Computed values

According to harmonic transition-state theory on RPBE//rev-vdW-DF2, the elementary step CH3CH2I* ⟶ CH2CH2I* + H* on a Ru(0001) surface precovered with 2,3-dimethylbutadiene at 1.3 nm⁻² (1.59 nm² cell, dmbd: 2,3-dimethylbutadiene) (remark: any barrier to entering the layer is left out; may be too fast, as any rise to the separated fragments isn't counted; a reactant or product has no intact minimum; further bonds break past the saddle) has a log10(reaction probability per collision from the gas) at 300 °C, site blocking by the layer ignored of -2.3.